DFT results

[HSE06 on r2SCAN geometries] am-InGaZnO4, O atom (bonded to 1 In, 1 Ga and 1 Zn; 2.65 Å from the defect) at an O vacancy holding two H (charge 0; as two H on metals; the missing O was bonded to 2 Ga and 1 Zn; nearest metals Ga at 1.9 Å, Zn at 2.1 Å, Ga at 2.5 Å, Ga at 3.1 Å and Zn at 3.4 Å) (remark: such values missed their lab check; a learned potential made the glass): electric quadrupole coupling constant C_Q of the O-17 nucleus = 5.11 MHz